First-principles data

scandium orthoarsenate (I-4); DFT-PBE; lowest optical phonon at the zone centre (negative if imaginary): 60.38 cm⁻¹
GeSn2N4 (I-42d); PET-MAD-S 1.6 (machine-learned potential); lowest optical phonon at the zone centre (negative if imaginary): 89.63 cm⁻¹
Rb2NbCl6 (Fm-3m); DFT-PBEsol; lowest optical phonon at the zone centre (negative if imaginary): 39.12 cm⁻¹
Ga2CS (P3m1), +3.6% equibiaxial strain in (10-10), other strain components zero; PET-MAD-S 1.6 (machine-learned potential); lowest optical phonon at the zone centre (negative if imaginary): 109.6 cm⁻¹
PbSi5C6 (P31m); DFT-PBEsol; lowest optical phonon at the zone centre (negative if imaginary): 156.3 cm⁻¹; mean electronic relative permittivity: 8.496; long-wavelength refractive index (mean over directions): 2.915; birefringence (extraordinary less ordinary index): 0.066
SrHgCl3 (R3c); vdW-DF-C09; lowest optical phonon at the zone centre (negative if imaginary): -183.1 cm⁻¹
NiAs-type SnCu, uniaxial strain ∥ [0001]: +0.5%; DFT (LDA); lowest optical phonon at the zone centre (negative if imaginary): 125.0 cm⁻¹
Mg3CTe (Pm-3m); DFT-PBEsol; lowest optical phonon at the zone centre (negative if imaginary): 116.1 cm⁻¹
Sn3Si5 (P-43m), uniaxial strain ∥ [111]: -2.4%; MACE-MPA-0 (machine-learned potential); lowest optical phonon at the zone centre (negative if imaginary): 78.04 cm⁻¹
stannic sulfide, 2D sheet, biaxially strained in plane by +0.75%; DFT (LDA); lowest optical phonon at the zone centre (negative if imaginary): 196.8 cm⁻¹
CsCaHfNbO6 (F-43m); MACE-MPA-0 (machine-learned potential); lowest optical phonon at the zone centre (negative if imaginary): -154.6 cm⁻¹
antiperovskite Ca3SnO, (001) biaxial strain, ε = -0.75%; DFT-PBEsol; lowest optical phonon at the zone centre (negative if imaginary): 113.7 cm⁻¹